Q: What does PBE0-D3(BJ)//ωB97X-D3(BJ) give for the gas-phase silylation SiHCl3 + SiHCl3 → Si2Cl6 + H2 (remark: not checked against measurements)?
A: The ΔH‡(298 K) relative to separated reactants on the singlet surface is 264.0 kJ/mol.

Task: estimate the ωB97M-V//PBE0-D3(BJ) result for the gas-phase reaction P(NEt2)3 + H2O → P(NEt2)2(OH) + HNEt2 (remark: not checked against measurements; the barrier from the reactants' complex may be much higher).
Answer: enthalpy of activation, ΔH‡, at T = 298 K for a single step, with separated reactants as the zero of enthalpy 124.6 kJ/mol, one-step Gibbs free energy barrier at 298 K and 1 bar relative to the separated reactants 177 kJ/mol, one-step Gibbs free energy barrier at 500 K and 1 bar relative to the separated reactants 210 kJ/mol and one-step Gibbs free energy barrier at 700 K and 1 bar relative to the separated reactants 243 kJ/mol

Q: What does ωB97M-V//ωB97X-D3(BJ) give for the gas-phase formation of GeH$_{3}$SiH$_{3}$ and H$_{2}$ from GeH$_{4}$ and SiH$_{4}$ by silylation (remark: not checked against measurements)?
A: The ΔH‡(298 K) relative to separated reactants on the singlet surface is 295.0 kJ/mol.

Q: What does CCSD(T)//ωB97X-D3(BJ) give for vapor-phase HI addition to MoO$_{2}$F$_{2}$ producing MoO(OH)F$_{2}$I (remark: not checked against measurements; its basis overbinds saddles with such heavy atoms, so the barrier is probably too low)?
A: The ΔH‡(298 K) relative to separated reactants on the singlet surface is 59.1 kJ/mol.

Task: estimate the ωB97M-V//ωB97X-D3(BJ) result for the gas-phase reaction C6H5NH2 + Si(CH3)(OSiH3)3 → CH4 + Si(OSiH3)3(NHC6H5) (second reactant: a molecular model of a methyl; surface modeled: a low-k organosilicate) (remark: not checked against measurements).
Answer: ΔH‡(298 K) relative to separated reactants on the singlet surface 199.0 kJ/mol

Task: estimate the r2SCAN-D4//PBE0-D3(BJ) result for the gas-phase reaction MoEt6 + NH3 → MoEt5(NH2) + C2H6 (remark: not checked against measurements; the barrier from the reactants' complex may be much higher).
Answer: enthalpy of activation, ΔH‡, at T = 298 K for a single step, with separated reactants as the zero of enthalpy 87.0 kJ/mol

Task: estimate the ωB97M-V//PBE0-D3(BJ) result for the gas-phase reaction SiH3(vinyl) → SiH2 + C2H4 (remark: not checked against measurements).
Answer: H$_{TS}$ − H$_{reactants}$ at 298 K, single step 279.4 kJ/mol, Gibbs free energy of activation at 298 K and 1 bar (one step) 278 kJ/mol, Gibbs free energy of activation at 500 K and 1 bar (one step) 278 kJ/mol and Gibbs free energy of activation at 700 K and 1 bar (one step) 277 kJ/mol

Task: estimate the ωB97M-V result for the gas-phase reaction RhF3 + SiH4 → RhHF2 + SiH3F (remark: not checked against measurements; the reactants first form a complex; oxidative addition wasn't searched).
Answer: enthalpy of activation, ΔH‡, at T = 298 K for a single step, with separated reactants as the zero of enthalpy -58.3 kJ/mol, one-step Gibbs free energy barrier at 298 K and 1 bar relative to the separated reactants -15 kJ/mol, one-step Gibbs free energy barrier at 500 K and 1 bar relative to the separated reactants 15 kJ/mol, one-step Gibbs free energy barrier at 700 K and 1 bar relative to the separated reactants 45 kJ/mol and activation entropy at 298 K and 1 bar for a single step, relative to separated reactants -146 J/(mol K)